DFT results

Q: What does DD-RSH-CAM give for erbium incorporated on the yttrium sublattice in rhombohedral YOF (remark: this charge state isn't settled)?
A: The nearest-neighbour Er–O distance, charge state +3 is 2.18 angstrom, the erbium displacement from the lattice site in the +3 charge state is 0.25 angstrom, the nearest-neighbour Er–F distance, charge state +2 is 2.15 angstrom and the erbium displacement from the lattice site in the +2 charge state is 0.23 angstrom.